Relaxed structures from a DFT study of P on C's site at the C core of the 30° Shockley partial in SiC (F-43m)

They can include metastable forms and reference structures, such as a clean host or a free molecule. Learned potentials proposed many of the starting structures, and made any amorphous part.

The defect in the dipole's cell (C287PSi288, charge -1), relaxed in r2SCAN:
576
Lattice="16.4965 -15.1155 0.7512 15.6266 15.1155 -0.6638 0 0 12.3218" pbc="T T T"
C 9.607 7.23 -0.276
Si 20.343 5.352 -0.166
C 20.321 7.227 -0.17
Si 11.404 7.854 -0.191
Si 22.089 7.867 -0.225
C 11.423 9.749 -0.169
C 16.862 2.2 -0.057
Si 18.624 2.835 -0.081
Si 13.294 2.855 -0.095
C 13.235 4.731 -0.145
C 18.576 4.717 -0.124
Si 15.014 5.35 -0.123
C 14.993 7.233 -0.132
Si 16.773 7.859 -0.127
C 16.777 9.743 -0.101
Si 13.22 10.371 -0.106
Si 18.558 10.375 -0.119
C 18.586 12.258 -0.065
Si 11.828 0.377 0.042
C 13.265 12.261 -0.035
Si 15.066 12.898 -0.014
P 9.824 -0.299 0.076
Si 9.956 -2.446 0.231
Si 20.636 -2.186 0.177
C 22.519 -5.331 0.315
C 24.321 -2.76 0.332
Si 8.212 -4.777 0.373
Si 24.314 -4.681 0.385
C 8.186 -2.929 0.369
C 6.447 -5.39 0.459
Si 4.747 -2.218 0.56
Si 26.148 -2.175 0.653
C 4.814 -0.33 0.673
Si 3.093 0.309 0.74
C 31.669 -0.322 0.851
Si 29.922 0.316 0.9
C 3.235 2.209 0.914
C 26.3 -0.287 0.956
Si 5.055 2.814 0.978
Si 26.523 2.892 1.137
C 5.095 4.717 1.053
C 26.547 4.761 1.168
Si 6.898 5.322 1.181
Si 8.706 7.873 1.237
C 8.752 2.182 1.346
C 24.751 2.347 1.257
C 10.523 4.702 1.326
Si 22.996 5.391 1.287
C 22.984 7.255 1.295
Si 10.555 2.806 1.392
Si 21.275 2.849 1.401
C 15.909 4.715 1.425
C 21.238 4.73 1.365
Si 12.313 5.337 1.379
Si 17.683 5.345 1.417
C 12.304 7.228 1.364
C 17.66 7.226 1.409
Si 14.094 7.855 1.405
Si 19.435 7.857 1.382
C 14.106 9.743 1.433
C 19.43 9.733 1.407
Si 15.895 10.373 1.45
C 23.089 -0.309 1.49
Si 19.608 0.323 1.549
C 14.194 2.2 1.469
C 19.521 2.207 1.464
Si 15.962 2.831 1.472
C 15.933 12.262 1.512
Si 17.726 12.9 1.501
C 12.576 -0.326 1.626
C 17.855 -0.316 1.581
Si 14.32 0.312 1.588
Si 24.727 0.529 1.592
C 14.396 -12.904 1.694
Si 16.181 -12.274 1.674
C 16.229 -10.382 1.731
Si 18.017 -9.755 1.742
C 14.452 -5.35 1.749
Si 16.224 -4.72 1.735
C 16.18 -2.834 1.684
Si 12.619 -2.218 1.696
Si 17.948 -2.202 1.681
Si 12.692 -9.742 1.779
C 12.695 -7.863 1.795
C 18.032 -7.862 1.763
Si 14.468 -7.235 1.763
Si 19.82 -7.238 1.797
C 19.812 -5.345 1.778
Si 10.895 -4.763 1.821
Si 21.598 -4.711 1.826
C 10.871 -2.888 1.786
C 21.558 -2.821 1.761
Si 23.335 -2.158 1.784
C 23.413 -7.881 1.913
Si 9.135 -7.246 1.889
C 9.122 -5.379 1.897
Si 8.808 0.345 1.877
C 25.219 -5.329 1.962
Si 5.576 -4.752 2.024
Si 7.34 -2.249 1.983
Si 27.025 -4.727 2.111
C 5.58 -2.891 2.073
C 27.064 -2.834 2.188
C 7.306 -0.471 2.16
Si 28.882 -2.217 2.264
C 2.19 -0.32 2.275
Si 0.442 0.314 2.323
Si 5.736 0.287 2.269
C 29.023 -0.324 2.418
Si 27.294 0.321 2.505
C 5.942 2.191 2.53
C 27.376 2.221 2.646
Si 25.663 5.383 2.729
Si 7.771 2.78 2.794
Si 23.892 2.949 2.825
C 7.798 4.691 2.769
C 23.878 4.799 2.815
Si 9.599 5.322 2.838
C 9.606 7.231 2.805
C 22.166 2.225 2.941
C 13.222 4.708 2.935
Si 20.346 5.353 2.914
C 14.988 7.225 2.948
C 20.326 7.23 2.91
Si 11.402 7.855 2.89
Si 22.097 7.869 2.856
C 11.419 9.751 2.913
Si 22.227 0.334 3.04
C 11.494 2.179 2.963
C 16.866 2.2 3.023
Si 13.271 2.82 2.988
Si 18.626 2.835 2.999
C 18.578 4.718 2.956
Si 15.005 5.338 2.958
Si 16.77 7.855 2.954
C 16.774 9.74 2.981
Si 13.216 10.372 2.975
Si 18.556 10.372 2.964
C 13.257 12.263 3.048
C 18.583 12.258 3.021
C 15.217 -0.321 3.131
C 20.492 -0.308 3.117
Si 11.629 0.295 3.143
Si 16.963 0.314 3.11
Si 15.057 12.898 3.067
C 17.052 -12.904 3.202
Si 18.851 -12.277 3.214
C 13.521 -2.844 3.238
C 18.859 -2.831 3.246
Si 15.281 -2.207 3.212
Si 13.527 -12.269 3.253
C 13.568 -10.38 3.303
C 18.902 -10.382 3.282
Si 15.347 -9.752 3.28
Si 20.7 -9.763 3.336
C 15.357 -7.863 3.3
Si 11.807 -7.247 3.349
Si 17.138 -7.235 3.299
C 11.796 -5.374 3.342
C 17.124 -5.347 3.284
Si 13.558 -4.728 3.29
Si 18.904 -4.719 3.301
Si 9.958 -2.24 3.326
Si 20.632 -2.193 3.262
C 9.893 -0.358 3.263
C 10.034 -7.87 3.405
C 20.72 -7.862 3.352
Si 22.514 -7.237 3.427
C 22.521 -5.326 3.394
C 24.33 -2.749 3.408
C 6.463 -5.381 3.542
Si 8.239 -4.765 3.469
Si 24.317 -4.677 3.464
C 8.225 -2.903 3.494
Si 4.742 -2.223 3.647
Si 26.177 -2.187 3.73
C 4.817 -0.331 3.794
Si 3.085 0.31 3.846
C 31.65 -0.322 3.931
C 26.415 -0.32 4.047
Si 29.903 0.315 3.988
Si 24.773 0.527 3.956
C 3.23 2.21 4.002
Si 5.047 2.822 4.062
C 5.09 4.722 4.139
Si 26.537 2.898 4.221
C 26.553 4.765 4.248
C 24.781 2.341 4.342
Si 6.893 5.33 4.267
Si 8.704 7.875 4.318
C 8.743 2.122 4.4
C 10.515 4.689 4.405
C 21.237 4.73 4.446
Si 22.995 5.39 4.375
C 12.301 7.22 4.443
C 22.987 7.252 4.378
C 14.194 2.195 4.546
C 19.518 2.207 4.545
Si 10.545 2.786 4.463
Si 15.96 2.828 4.55
Si 21.272 2.849 4.484
C 15.908 4.712 4.505
Si 12.307 5.326 4.458
Si 17.681 5.343 4.496
C 17.659 7.224 4.489
Si 14.091 7.849 4.485
Si 19.435 7.854 4.463
C 14.103 9.739 4.512
C 19.429 9.73 4.488
Si 15.891 10.37 4.53
C 23.198 -0.273 4.596
Si 14.308 0.308 4.647
Si 19.599 0.322 4.64
C 15.924 12.258 4.591
Si 17.711 12.9 4.581
C 12.573 -0.333 4.67
C 17.852 -0.317 4.667
C 14.389 -12.904 4.775
Si 16.175 -12.273 4.755
C 16.227 -10.381 4.812
Si 18.015 -9.753 4.823
C 18.032 -7.86 4.844
Si 14.469 -7.234 4.845
C 14.454 -5.351 4.831
Si 16.225 -4.721 4.817
C 10.883 -2.876 4.837
C 16.182 -2.836 4.766
C 21.575 -2.807 4.841
Si 12.626 -2.218 4.772
Si 17.948 -2.202 4.763
Si 8.903 0.232 4.79
Si 12.696 -9.741 4.86
C 12.698 -7.864 4.878
Si 19.82 -7.235 4.879
C 19.816 -5.34 4.859
Si 10.9 -4.752 4.885
Si 21.604 -4.702 4.906
Si 23.364 -2.14 4.871
C 23.41 -7.875 4.997
Si 9.145 -7.265 4.963
C 9.144 -5.413 4.966
C 25.217 -5.328 5.043
Si 5.577 -4.762 5.105
Si 7.346 -2.307 5.095
Si 27.022 -4.727 5.196
C 5.576 -2.897 5.157
C 27.057 -2.835 5.281
Si 28.873 -2.211 5.352
C 2.157 -0.321 5.353
Si 0.424 0.316 5.4
Si 5.694 0.282 5.386
C 28.996 -0.317 5.518
Si 27.245 0.335 5.604
C 5.942 2.178 5.607
C 7.327 -0.498 5.675
C 27.374 2.227 5.732
C 7.801 4.674 5.839
Si 25.662 5.377 5.812
Si 7.787 2.751 5.856
Si 23.897 2.905 5.894
C 23.883 4.774 5.891
Si 9.599 5.319 5.915
C 9.605 7.229 5.884
Si 22.096 7.863 5.935
C 11.504 2.181 6.035
C 22.163 2.226 6.016
C 13.225 4.709 6.015
C 18.577 4.716 6.036
Si 15.005 5.338 6.037
Si 20.345 5.351 5.995
C 14.987 7.224 6.028
C 20.325 7.227 5.99
Si 11.402 7.852 5.97
Si 16.769 7.854 6.034
C 11.42 9.746 5.992
Si 18.551 10.368 6.043
Si 22.262 0.344 6.104
C 16.863 2.199 6.103
Si 13.275 2.822 6.063
Si 18.624 2.834 6.08
C 16.771 9.738 6.06
Si 13.216 10.369 6.055
C 13.259 12.259 6.126
C 18.566 12.251 6.098
Si 15.055 12.898 6.148
C 9.98 -0.373 6.232
C 15.201 -0.321 6.207
C 20.509 -0.303 6.182
Si 11.673 0.292 6.183
Si 16.953 0.313 6.19
C 17.045 -12.902 6.283
Si 13.524 -12.27 6.337
Si 18.844 -12.273 6.297
C 13.522 -2.843 6.321
C 18.862 -2.83 6.325
Si 15.279 -2.206 6.293
Si 20.636 -2.186 6.338
C 13.568 -10.381 6.385
C 18.898 -10.379 6.363
Si 15.346 -9.751 6.362
Si 20.696 -9.763 6.42
C 15.358 -7.863 6.381
C 20.718 -7.863 6.435
Si 11.805 -7.243 6.428
Si 17.138 -7.235 6.381
C 11.793 -5.366 6.418
C 17.126 -5.346 6.365
Si 13.557 -4.726 6.371
Si 18.906 -4.718 6.382
Si 9.995 -2.262 6.377
C 10.035 -7.874 6.49
Si 22.511 -7.234 6.508
C 22.517 -5.326 6.476
Si 8.262 -4.822 6.526
Si 24.313 -4.68 6.546
C 8.28 -3.003 6.519
C 24.321 -2.759 6.493
C 6.467 -5.391 6.618
Si 4.71 -2.224 6.723
Si 26.148 -2.174 6.814
C 4.729 -0.332 6.854
Si 3.037 0.316 6.923
C 31.65 -0.323 7.011
C 26.3 -0.287 7.116
Si 29.91 0.316 7.061
C 3.222 2.212 7.081
Si 5.05 2.809 7.143
C 5.092 4.713 7.219
Si 26.523 2.891 7.3
C 26.547 4.76 7.333
Si 6.896 5.327 7.338
C 7.367 -0.512 7.422
C 24.751 2.346 7.418
Si 22.997 5.388 7.448
Si 8.705 7.874 7.397
C 8.781 2.147 7.455
Si 10.563 2.807 7.531
C 10.525 4.702 7.482
C 21.238 4.729 7.526
Si 12.314 5.334 7.537
C 12.304 7.225 7.523
C 22.988 7.251 7.457
Si 19.436 7.856 7.542
C 14.191 2.196 7.627
C 19.521 2.207 7.625
Si 15.959 2.828 7.63
Si 21.275 2.848 7.562
C 15.908 4.713 7.585
Si 17.682 5.344 7.576
C 17.66 7.226 7.569
Si 14.092 7.852 7.565
C 14.103 9.741 7.594
C 19.433 9.734 7.564
Si 15.89 10.371 7.611
C 17.858 -0.317 7.742
C 23.089 -0.309 7.652
Si 9.007 0.258 7.662
Si 14.298 0.31 7.729
Si 19.609 0.322 7.711
C 15.922 12.258 7.673
Si 17.709 12.899 7.663
Si 16.174 -12.271 7.837
C 16.183 -2.835 7.847
Si 17.95 -2.202 7.843
C 12.555 -0.328 7.755
Si 24.728 0.529 7.754
C 14.39 -12.904 7.856
C 16.226 -10.38 7.893
Si 18.013 -9.752 7.906
Si 12.693 -9.744 7.94
C 18.03 -7.861 7.926
Si 14.469 -7.235 7.925
C 14.454 -5.351 7.911
C 19.812 -5.344 7.941
Si 16.226 -4.721 7.897
C 10.88 -2.869 7.921
C 21.558 -2.82 7.924
Si 12.623 -2.215 7.854
Si 23.335 -2.158 7.945
C 12.697 -7.866 7.956
Si 19.818 -7.237 7.962
Si 10.898 -4.749 7.965
Si 21.598 -4.71 7.988
Si 7.372 -2.311 8.009
C 23.41 -7.877 8.072
Si 9.145 -7.263 8.051
C 9.143 -5.41 8.056
C 25.218 -5.329 8.122
Si 5.582 -4.754 8.177
C 5.591 -2.885 8.213
Si 27.024 -4.727 8.272
C 27.062 -2.834 8.35
Si 5.803 0.248 8.339
Si 28.879 -2.217 8.427
C 2.142 -0.323 8.435
Si 0.414 0.316 8.486
C 29.02 -0.324 8.582
Si 27.292 0.321 8.669
C 5.984 2.153 8.671
C 27.374 2.221 8.81
Si 7.8 2.778 8.904
C 7.806 4.688 8.905
Si 25.663 5.384 8.896
Si 23.892 2.949 8.987
C 23.878 4.799 8.978
Si 9.604 5.326 8.992
C 9.608 7.233 8.964
Si 11.403 7.857 9.05
Si 22.098 7.871 9.014
C 11.497 2.189 9.114
C 22.166 2.226 9.102
Si 13.275 2.824 9.144
C 13.225 4.711 9.096
C 18.578 4.718 9.116
Si 15.007 5.34 9.118
Si 20.346 5.354 9.074
C 14.989 7.226 9.108
C 20.326 7.231 9.07
Si 16.771 7.856 9.114
C 16.775 9.741 9.139
C 11.419 9.752 9.073
Si 13.216 10.373 9.136
Si 18.557 10.373 9.121
C 9.869 -0.348 9.247
Si 22.227 0.334 9.202
C 16.864 2.2 9.182
Si 18.625 2.835 9.159
C 13.256 12.263 9.21
C 18.585 12.257 9.17
Si 15.056 12.898 9.231
C 15.21 -0.32 9.278
C 20.492 -0.308 9.279
Si 11.616 0.306 9.253
Si 16.958 0.314 9.265
C 17.044 -12.902 9.364
Si 13.525 -12.269 9.416
Si 18.845 -12.273 9.378
C 18.899 -10.379 9.444
Si 15.346 -9.751 9.443
C 17.124 -5.346 9.447
C 13.518 -2.842 9.402
C 18.859 -2.831 9.408
Si 9.955 -2.238 9.439
Si 15.279 -2.207 9.372
Si 20.632 -2.192 9.424
C 13.567 -10.38 9.466
Si 20.699 -9.767 9.5
C 15.356 -7.862 9.462
C 20.72 -7.865 9.515
Si 11.807 -7.247 9.507
Si 17.137 -7.235 9.462
C 11.796 -5.374 9.492
Si 13.558 -4.727 9.45
Si 18.904 -4.718 9.464
C 10.034 -7.869 9.575
Si 22.514 -7.239 9.588
C 22.521 -5.327 9.556
Si 8.242 -4.765 9.594
Si 24.317 -4.678 9.626
C 8.231 -2.903 9.565
C 24.33 -2.75 9.57
C 6.464 -5.378 9.696
Si 4.745 -2.217 9.793
Si 26.177 -2.187 9.892
C 4.807 -0.329 9.875
Si 3.083 0.31 9.967
C 31.644 -0.322 10.1
Si 24.773 0.528 10.119
C 26.415 -0.32 10.21
Si 29.9 0.316 10.154
C 3.238 2.207 10.151
Si 5.068 2.795 10.215
C 5.1 4.705 10.292
Si 26.537 2.9 10.384
C 26.552 4.766 10.413
Si 6.902 5.316 10.421
C 8.748 2.207 10.508
C 24.78 2.341 10.504
Si 22.995 5.394 10.536
C 22.983 7.258 10.54
Si 8.706 7.873 10.478
Si 8.784 0.351 10.575
Si 10.56 2.813 10.611
Si 21.271 2.85 10.645
C 10.525 4.706 10.564
C 21.236 4.731 10.607
Si 12.315 5.339 10.618
C 12.305 7.229 10.603
C 17.661 7.227 10.649
Si 14.095 7.855 10.645
Si 19.436 7.857 10.622
C 19.43 9.733 10.644
C 14.194 2.201 10.707
C 19.517 2.208 10.705
Si 15.963 2.831 10.71
C 15.91 4.716 10.666
Si 17.683 5.345 10.656
C 14.107 9.743 10.673
Si 15.896 10.373 10.69
Si 17.727 12.9 10.738
C 12.563 -0.325 10.806
C 17.847 -0.316 10.825
C 23.198 -0.273 10.758
Si 14.312 0.313 10.791
Si 19.596 0.323 10.8
C 15.934 12.261 10.75
C 14.387 -12.904 10.938
Si 16.174 -12.272 10.917
C 16.178 -2.834 10.928
Si 12.615 -2.218 10.932
Si 17.945 -2.202 10.924
C 7.293 -0.481 10.937
C 16.226 -10.381 10.974
Si 18.015 -9.752 10.986
Si 12.695 -9.739 11.022
C 12.697 -7.861 11.039
C 18.032 -7.86 11.006
Si 14.468 -7.234 11.007
Si 19.821 -7.235 11.041
C 14.451 -5.349 10.993
C 19.816 -5.34 11.02
Si 10.896 -4.764 11.028
Si 16.223 -4.72 10.979
C 10.868 -2.889 10.974
C 21.575 -2.808 11.003
Si 23.364 -2.14 11.033
Si 9.135 -7.246 11.127
C 9.123 -5.378 11.129
Si 21.605 -4.704 11.068
Si 7.343 -2.256 11.128
C 23.414 -7.884 11.154
C 25.217 -5.329 11.204
Si 5.576 -4.75 11.26
C 5.582 -2.89 11.301
Si 27.023 -4.727 11.358
C 27.058 -2.835 11.443
Si 28.875 -2.211 11.515
C 2.185 -0.321 11.502
Si 5.765 0.268 11.467
Si 0.442 0.314 11.559
C 28.998 -0.317 11.684
Si 27.247 0.334 11.767
C 5.961 2.168 11.767
C 27.375 2.227 11.894
Si 7.788 2.743 12.018
C 7.808 4.67 12.002
Si 25.658 5.385 11.973
Si 23.897 2.908 12.055
C 23.882 4.778 12.052
Si 9.602 5.32 12.078
C 11.524 2.23 12.202
C 22.162 2.227 12.177
C 20.507 -0.302 12.342
Si 16.95 0.314 12.349
Si 22.261 0.345 12.264
C 17.053 -12.904 12.44
C 15.193 -0.318 12.366
Si 13.525 -12.269 12.499
Si 18.854 -12.278 12.452
C 13.568 -10.38 12.546
C 18.903 -10.382 12.521
Si 15.347 -9.751 12.524
C 15.358 -7.863 12.542
Si 17.138 -7.235 12.542
C 17.125 -5.346 12.526
Si 13.552 -4.726 12.531
Si 18.906 -4.718 12.542
C 13.51 -2.839 12.481
C 18.862 -2.829 12.485
Si 15.274 -2.205 12.453
Si 20.702 -9.769 12.575
C 20.72 -7.866 12.592
Si 11.802 -7.24 12.589
C 11.785 -5.362 12.578
C 10.028 -7.86 12.651
Si 22.514 -7.24 12.667
